NiPd3Cu2Sn2 (Pmmm, orthorhombic) / HSE06 / calculated band gap 0.00 eV
YbPb (P4/mmm, tetragonal), (1 0 1) face, 11.0 Å film / MS-PBEl (remark: 4f levels left out) / calculated band gap 0.00 eV
Ca2TeCl2 (P-3m1), (11-20) surface, 9.0 Å film / SCAN / calculated band gap 3.11 eV
diarsenic triselenide (C2/m, monoclinic), two-dimensional (2D) nanosheet, 1 layer / r2SCAN+rVV10 / calculated band gap 0.85 eV [experimental value: bulk As2Se3 (amorphous): optical gap 1.76 eV (Tauc plot)]
Mg3RhCu2In3, (10-10) film, about 13 Å thick (on the ordered crystal's own axes), with Cd for the outermost In / AM05 / calculated band gap 0.00 eV
HfMoGe (Pnma) / r2SCAN+D3(BJ) / calculated band gap 0.00 eV
Al4PAsSb2 (Cm, monoclinic), (0 1 0) face, 6.2 Å film / HSE06 / calculated band gap 0.76 eV
Zn5S4Te (I-4, tetragonal), (1 0 0) face, 4.3 Å film / HISS / calculated band gap 3.01 eV
TiCu2 (Cmcm, orthorhombic), (1 0 0) face, 11.8 Å film / HISS / calculated band gap 0.00 eV
ZrSnS2Te2 (Pm, monoclinic), two-dimensional (2D) nanosheet, 2 layers / HSEsol / calculated band gap 0.00 eV
Sc4As2PSe (P4/mmm) / LDA / calculated band gap 0.00 eV
AgCu4Al2 (I4/mmm, tetragonal), (1 0 0) face, 6.0 Å film / HISS / calculated band gap 0.00 eV
MgTaIrZn (F-43m, cubic) / LDA / calculated band gap 0.00 eV
K2NaNbSe4 (I-42m), (100) surface, 8.0 Å film / HISS (remark: doubtful: the cells may differ in a second way, such as a distortion that only some of them made, so their differences needn't come from the stated change) / calculated band gap 2.95 eV
Cs2PtF4Cl2 (I4/mmm, tetragonal), (1 0 0) face, 10.4 Å film / HSE06 / calculated band gap 3.70 eV
Fe3Pd4Co (I4/mmm, tetragonal) / HSE06 / calculated band gap 0.00 eV